When NbTe2 (hexagonal) is measured, the density is 7.6 g/cm³ (298 K). When NbTe<sub>2</sub> (space group R-3m, #166) is calculated with r2SCAN+rVV10, the density is 6.98 g/cm³, the energy above competing phases is -50 meV/atom, the cohesive energy is 4.47 eV/atom and the states at Fermi level is 0.36 per eV per atom. When trigonal lutetium gold telluride LuAuTe2 (space group P-3m1, no. 164) is calculated with DFT-HSE06, the calculated band gap is 0.5 eV. When Mn<sub>4</sub>SnV<sub>5</sub> (space group P4/mmm, #123) is calculated with DFT-r2SCAN, the formation energy is -0.1 eV per atom. We ran DFT-r2SCAN on F<sub>3</sub>HfORb (space group P2<sub>1</sub>/m, #11) and found that its formation energy is -3.6 eV per atom. We ran r2SCAN+rVV10 on Br<sub>6</sub>K<sub>2</sub>Pt (space group R-3, #148) and found that its magnetic moment is 0.0 μB per atom. We ran DFT-r2SCAN on MgHg (space group P63/mmc) and found that its magnetic moment is 0.0 μB per atom. Measurements on KO3Ta (perovskite, Pm-3m) find a density of 6.97 g/cm³. We ran DFT-r2SCAN on KO<sub>3</sub>Ta (space group R-3, #148) and found that its density is 5.85 g/cm³, its energy above competing phases is 49 meV/atom and its cohesive energy is 6.34 eV/atom. We ran HSE06+D3 on KS<sub>2</sub>Sb (space group Cc, #9) and found that its formation energy is -0.8 eV per atom. When CaTe<sub>4</sub>Y<sub>2</sub> (space group C2/m, #12) is calculated with DFT-HSE06, the calculated least direct gap is 1.86 eV. We ran DFT-PBE on marcasite-type OsP<sub>2</sub> (space group Pnnm, #58) and found that its bulk modulus is 209 GPa. When BaCs<sub>2</sub>O<sub>8</sub>W<sub>2</sub> (space group R-3m, #166) is calculated with DFT-r2SCAN, the volume is 20 Å³ per atom. We ran DFT-HSE06 on K2MnO2 (space group Immm) and found that its formation energy is -1.4 eV per atom. When CaKPdSb (space group Pnma, #62) is calculated with DFT-r2SCAN, the volume is 28 Å³ per atom. When Cu3PtTe2I3 (space group P-3m1) is calculated with r2SCAN+rVV10, the volume is 27 Å³ per atom. When F<sub>3</sub>InMg (space group Pm-3m, #221) is calculated with DFT-HSE06, the magnetic moment is 0.0 μB per atom. Measurements on BeO (P63mc) find a band gap of 10.4 eV and a density of 3000 kg/m³ (300 K). When zincblende BeO is calculated with r2SCANh, the calculated least direct gap is 9.52 eV, the density is 3.06 g/cm³ and the energy above competing phases is 8 meV/atom. When K3Se2 (space group P-6) is calculated with DFT-HSE06, the volume is 34 Å³ per atom. When H<sub>6</sub>IrLiTl<sub>2</sub> (space group P-3m1, #164) is calculated with DFT-HSE06, the calculated band gap is 2.5 eV. When IMgRb<sub>2</sub>Sb (space group P4/nmm, #129) (start: r²SCAN) is calculated with GW (G0W0 from r2SCAN), the calculated band gap is 2.1 eV. We ran DFT-PBE on Eu<sub>2</sub>I<sub>2</sub>Mn<sub>2</sub>S<sub>3</sub> (space group P-3m1, #164) and found that its density is 5.16 g/cm³, its cohesive energy is 3.81 eV/atom and its states at Fermi level is 0.326 per eV per atom. We ran DFT-r2SCAN on CrFeNi<sub>2</sub> (space group P4/mmm, #123) and found that its density is 8.19 g/cm³, its energy above competing phases is 83 meV/atom, its cohesive energy is 4.37 eV/atom and its states at Fermi level is 0.48 per eV per atom. When Fe<sub>2</sub>Mn<sub>3</sub>O<sub>6</sub> (space group C2/m, #12) is calculated with r2SCAN+U+rVV10, the formation energy is -1.8 eV per atom. When BaS2O7 (space group C2) is calculated with DD-r2SCANH with spin-orbit coupling, the excess of the least direct gap over the band gap by DD-r2SCANH is 0.10 eV. We ran PET-MAD, harmonic (on a structure that the potential relaxed and DFT didn't) on CdO<sub>5</sub>Sr<sub>2</sub>Zr (space group Ima2, #46) and found that its lowest optical phonon at Γ (negative if imaginary) by a learned potential is 32 cm⁻¹, its highest phonon at Γ without the LO shift by a learned potential is 798 cm⁻¹, its lowest phonon among the waves that double the cell (negative if imaginary) by a learned potential is 31 cm⁻¹, its most imaginary phonon (negative, or 0 if there is none) by a learned potential is 0 cm⁻¹, its top of the phonon spectrum by a learned potential is 799 cm⁻¹ and its mean phonon frequency by a learned potential is 273 cm⁻¹.